Computed values

DFT (PBEsol) gives Cr_In in cubic InAs (F-43m, No. 216) (charge state +1, 2 unpaired electrons) (remark: the host's gap nearly or wholly closes in this functional; sensitive to a small gap between the defect's levels) a stretching force constant between Cr and As (the 4 nearest As) of 5.9 eV/Å².